DFT results

CaYNi2As2 (P63/mmc) by r²SCAN, for the best-conducting or the mean polarisation → energy of the lowest plasmon for the best-conducting or the mean polarisation 15.19 eV
ZrCo2Si2 (I4/mmm) by DFT-PBEsol → phonon-limited resistivity at 300 K 12.1 μΩ cm
HfMnB4 (P6/mmm) by DFT-r2SCAN → formation energy -0.68 eV per atom
Bi2In2Te3Se2 (R-3m) by optB86b-vdW → volume 32.6 Å³ per atom
Zr2AsTe2 (R-3m) by rev-vdW-DF2 → formation energy -1.04 eV per atom
FeLi$_{4}$Sb$_{2}$ (Pma2) by DFT-r2SCAN → density 4.08 g/cm³, energy above competing phases 84 meV/atom, cohesive energy 2.78 eV/atom
PdP$_{4}$S$_{3}$ (I-43m) by r²SCAN+rVV10 → magnetic moment 0.00 μB per atom
Ta$_{2}$ScTbO$_{8}$ (P2) by DFT-r2SCAN → energy above competing phases 28 meV/atom
InPd$_{5}$P (P4/mmm) by DFT-r2SCAN → phonon-limited resistivity at 300 K 12.6 μΩ cm
InScCu$_{2}$O$_{4}$ (R-3m) by DFT-HSE06 → formation energy -1.87 eV per atom
Sn$_{2}$InICl$_{4}$ (I4/mcm) by DFT-r2SCAN → electron mass in the lightest direction 0.20 mₑ, density-of-states mass of the electrons 0.93 mₑ, electrons' distance to the next band at their edge 0.86 eV, electrons' least distance to the next band, among the states near their edge 0.82 eV, hole mass in the lightest direction 0.25 mₑ, hole mass in the heaviest direction 2.34 mₑ
YRh3C (Pm-3m) by DFT-r2SCAN → magnetic moment 0.00 μB per atom
NbOBr2 (P-1) by an independent-particle absorption spectrum (r²SCAN, shifted to HSE06's gap) (remark: by direct transitions alone, 0.32 eV above the indirect gap) → photon energy at which absorption reaches 1 per μm 2.01 eV
Ni$_{2}$La$_{2}$I (P2$_{1}$/m) by r²SCAN+rVV10, harmonic → lowest optical phonon at Γ (negative if imaginary) by r2SCAN 24 cm⁻¹, highest phonon at Γ without the LO shift by r2SCAN 243 cm⁻¹, lowest phonon among the waves that double the cell (negative if imaginary) by r2SCAN 14 cm⁻¹, most imaginary phonon (negative, or 0 if there is none) by r2SCAN 0 cm⁻¹, top of the phonon spectrum by r2SCAN 244 cm⁻¹, mean phonon frequency by r2SCAN 106 cm⁻¹
InHgTlTe$_{4}$ (I-4) by DFT-r2SCAN → density 6.68 g/cm³, energy above competing phases 50 meV/atom, cohesive energy 2.29 eV/atom
SrInAl (Pnma) by DFT-PBE → formation energy -0.35 eV per atom
BeCaGe (P4/nmm) by DFT-r2SCAN → share of sunlight that a flat surface absorbs 59 %, plasmonic quality −ε1/ε2 at 633 nm 0.00, reflectance at 633 nm 40 %, transmittance of daylight through a film 10 nm thick 27 %
LiPSe3 (C2/m) by DFT-r2SCAN (remark: without LO-TO splitting) → highest zone-center phonon 491 cm⁻¹
TlSe-type InTlSe$_{2}$ by r²SCAN+rVV10 → density 7.11 g/cm³, energy above competing phases -41 meV/atom, cohesive energy 3.27 eV/atom; vs experiment: density = 7.18 g/cm³ (tetragonal, single crystal, 293 K)
BPO$_{4}$ (P2/c) by DFT-HSE06 → computed band gap 9.29 eV
InYCs$_{2}$H$_{6}$ (Fm-3m) by DFT-HSE06 → computed band gap 2.02 eV
TiPdCa$_{2}$O$_{6}$ (P2$_{1}$/c) by QSGW → least direct gap by QSGW 2.43 eV
SnCs$_{2}$P$_{2}$ (Ibam) by r²SCAN+rVV10 → magnetic moment 0.00 μB per atom
D023 ZnCu$_{3}$ by DFT-r2SCAN → density 8.92 g/cm³, energy above competing phases -23 meV/atom, cohesive energy 3.37 eV/atom, states at Fermi level 0.24 per eV per atom